Calculations on Hf3Ni4P4 (Immm) with r²SCAN yield an unscreened Drude plasma energy of 2.59 eV, a lowest unscreened intraband plasma energy over electric-field directions of 2.16 eV, a first (lowest) plasmon energy of 20.52 eV, a fraction of incident sunlight absorbed by an opaque specimen of 48 %, a visible transmittance T_vis at a film thickness of 10 nm of 27 % and a width of the hyperbolic region of 0.00 eV. With r²SCAN, we obtain for FeCo5Ga2 (I4/mmm) a net magnetic moment μ of 1.36 μ_B/atom. Calculations on LaSb2P (Pm) with r2SCAN+rVV10 yield a CIELAB lightness of 78, an a* (CIELAB colour) of 2, a colour coordinate b* of 4 and a CIELAB chroma C* of 5. With r2SCAN+rVV10, we obtain for orthorhombic Bi1 I1 In2 Se4 (No. 62) a bismuth 6s occupation number per atom of 1.9, a VBM-referenced center of mass of the occupied Bi 6s partial DOS of -9.96 eV, a bismuth 6p occupation number per atom of 2.3, an indium 5s occupation number per atom of 1.0, a VBM-referenced center of mass of the occupied In 5s partial DOS of -5.49 eV and an indium 5p occupation number per atom of 1.6. With r2SCAN+rVV10, we obtain for tetragonal La2 Pb1 Se1 (No. 141) an atomic volume of 32.3 Å³ per atom. With r²SCAN, we obtain for Ba2AuIn3Al4 (P-4m2) a mean atoms-in-molecules (AIM) charge on Ba of 1.22 e, a mean atoms-in-molecules (AIM) charge on Au of -1.68 e, a mean atoms-in-molecules (AIM) charge on In of -1.00 e and a mean atoms-in-molecules (AIM) charge on Al of 0.56 e. With r²SCAN, we obtain for tetragonal Hf1 In1 Mg2 (No. 123) an atomic volume of 21.0 Å³ per atom. With r²SCAN, we obtain for monoclinic Ba1 Cu2 Ga2 (No. 15) an interband contribution to ε2 at 0.5 eV of 59, an interband contribution to ε2 at 0.75 eV of 37, an interband contribution to ε2 at 1 eV of 28, an interband contribution to ε2 at 1.25 eV of 27, an interband contribution to ε2 at 1.5 eV of 23 and an interband contribution to ε2 at 2 eV of 17. Calculations on Ni3Sn (Pmmn) with r²SCAN yield a real permittivity ε′ at 633 nm of -6.8 and an imaginary part of the dielectric function at 633 nm of 15. With r2SCAN+U, we obtain for LaNp2O6 (P-1) a calculated direct gap Eg^dir of 0.92 eV and a calculated band gap including spin-orbit coupling of 0.72 eV. With r²SCAN, we obtain for tetragonal In1 Ir8 (No. 139) an iridium 5d occupation number per atom of 7.9, an occupied Ir 5d band centre relative to EF of -3.74 eV, an indium 5s occupation number per atom of 1.1, an occupied In 5s band centre relative to EF of -7.64 eV, an indium 5p occupation number per atom of 2.4 and an occupied In 5p band centre relative to EF of -4.85 eV. Calculations on cubic Au1 Mn5 S8 (No. 216) with r²SCAN yield a volume-specific absorption cross-section σ_abs/V of a small sphere in H₂O (400–700 nm) of 16 μm²/μm³ and a volume-specific absorption cross-section σ_abs/V of a small sphere in H₂O (700–1350 nm) of 9.6 μm²/μm³. With r²SCAN, we obtain for monoclinic C1 P1 Se2 Y4 (No. 10) (remark: metallic, and in good metals electrons carry most of the heat) a bulk/shear modulus ratio of 1.44, a longitudinal elastic wave velocity (vl) of 5.83 km s⁻¹, a shear-wave speed cs of 3.50 km s⁻¹, a mean sound velocity vm of 3.87 km s⁻¹, a Debye temperature of 412 K and an amorphous limit of the lattice thermal conductivity of 0.91 W/m·K. With r2SCAN+rVV10, we obtain for monoclinic C16H12I2MnN8 (No. 15) a hydrogen 1s occupation number per atom of 0.6, a VBM-referenced center of mass of the occupied H 1s partial DOS of -6.87 eV, an iodine 5p occupation number per atom of 5.7 and a VBM-referenced center of mass of the occupied I 5p partial DOS of -1.36 eV. With r2SCAN+U, we obtain for monoclinic Cs1 F6 Fe2 (No. 12) a ρ of 4.12 g/cc. With r²SCAN, we obtain for AgCmS2 (P21/c) a ΔE to next VB (same spin) of 0.19 eV. Calculations on Ca5CuGa4 (P4/mmm) with r²SCAN yield a volume-specific absorption cross-section σ_abs/V of a small sphere in H₂O (400–700 nm) of 29 μm²/μm³ and a volume-specific absorption cross-section σ_abs/V of a small sphere in H₂O (700–1350 nm) of 5.0 μm²/μm³. With r²SCAN, we obtain for Pt13B2 (P-1) a Pt 5d partial density of states at the Fermi level per eV per Pt atom of 0.55 and a B 2p partial density of states at the Fermi level per eV per B atom of 0.14. With r2SCAN+rVV10, we obtain for rhombohedral Bi4 La8 Sb1 Te3 (No. 166) a Drude plasma frequency of 3.49 eV, an RMS Fermi velocity of 6.53 ×10⁵ m/s, a resistivity–mean free path product (ρλ) of 26.8 ×10⁻¹⁶ Ω m², a lowest plasma frequency ωp of 3.47 eV, a highest plasma frequency ωp in any direction of 3.53 eV and a ρ0λ along the best axis of 26.6 ×10⁻¹⁶ Ω m². With r²SCAN, we obtain for Sc2RhGe (P21/m) a first-neighbor distance r(Sc–Rh) of 2.70 Å and a first-neighbor distance r(Rh–Ge) of 2.73 Å. Calculations on orthorhombic Ir2 Sc2 Zn1 (No. 71) with r²SCAN yield a volume-specific absorption cross-section σ_abs/V of a small sphere in H₂O (400–700 nm) of 13 μm²/μm³ and a volume-specific absorption cross-section σ_abs/V of a small sphere in H₂O (700–1350 nm) of 6.1 μm²/μm³. With r²SCAN, we obtain for Mg3NbPt12 (P4/mmm) a Drude plasma frequency of 4.02 eV, an RMS Fermi velocity of 3.61 ×10⁵ m/s, a resistivity–mean free path product (ρλ) of 12.0 ×10⁻¹⁶ Ω m², a lowest plasma frequency ωp of 3.14 eV, a highest plasma frequency ωp in any direction of 4.40 eV and a ρ0λ along the best axis of 10.0 ×10⁻¹⁶ Ω m². Calculations on tetragonal Ag1 O1 (No. 131) with r²SCAN yield a ρλ figure of merit along the worst transport axis of 22.0 ×10⁻¹⁶ Ω m². Calculations on Ge2W9O27 (Cm) with r2SCAN+U yield a Ge 4s partial density of states at the Fermi level per eV per Ge atom of 0.001, a Ge 4p partial density of states at the Fermi level per eV per Ge atom of 0.047, a W 5d partial density of states at the Fermi level per eV per W atom of 0.40 and an O 2p partial density of states at the Fermi level per eV per O atom of 0.025. With r2SCAN+rVV10, we obtain for triclinic C15H13BrN2 (No. 2) an energy spacing of the two uppermost valence bands of 0.03 eV. With r²SCAN, we obtain for Hf5Ru4Al (P4/mmm) a Hf 5d partial density of states at the Fermi level per eV per Hf atom of 0.45, a Ru 4d partial density of states at the Fermi level per eV per Ru atom of 0.52 and an Al 3p partial density of states at the Fermi level per eV per Al atom of 0.085. Calculations on trigonal Ba1 F6 Fe1 Li1 (No. 149) with r2SCAN+U shifted to the HSE06 gap yield a photon energy at which the direct absorption coefficient reaches 1 μm⁻¹ of 6.37 eV, a calculated absorption onset energy minus bandgap of 1.05 eV, a photon energy at which the direct absorption coefficient reaches 10 μm⁻¹ of 6.62 eV, a direct absorption coefficient at 589 nm of 0.00 per μm and a theoretical maximum power conversion efficiency of a 0.5 μm thick solar cell from direct absorption of 0.0 %. With r²SCAN, we obtain for tetragonal Ga3 Pd4 Sn1 Sr2 (No. 115) a volume-specific absorption cross-section σ_abs/V of a small sphere in H₂O (400–700 nm) of 35 μm²/μm³ and a volume-specific absorption cross-section σ_abs/V of a small sphere in H₂O (700–1350 nm) of 3.6 μm²/μm³. With r²SCAN, we obtain for orthorhombic Ga5 Ni1 Rh6 (No. 71) a density of states at the Fermi level of 0.26 per eV per atom. With r²SCAN, we obtain for Ca8Ag2Au (C2/m) an unscreened Drude plasma energy of 2.90 eV, a lowest unscreened intraband plasma energy over electric-field directions of 2.65 eV, a first (lowest) plasmon energy of 3.88 eV, a spectral width of the transmission window above the plasmon of 0.00 eV, a plasmonic quality factor −ε1/ε2 at 633 nm of 1.7 and a fraction of incident sunlight absorbed by an opaque specimen of 26 %. Calculations on tetragonal B2 In1 Rh5 Zn2 (No. 127) with r²SCAN yield an E_form of -0.40 eV/atom. With r²SCAN, we obtain for monoclinic Al3 Ni6 Ti1 (No. 11) a Drude plasma frequency of 2.61 eV, an RMS Fermi velocity of 2.25 ×10⁵ m/s, a resistivity–mean free path product (ρλ) of 18.5 ×10⁻¹⁶ Ω m², a lowest plasma frequency ωp of 1.99 eV, a highest plasma frequency ωp in any direction of 2.93 eV and a ρ0λ along the best axis of 14.7 ×10⁻¹⁶ Ω m².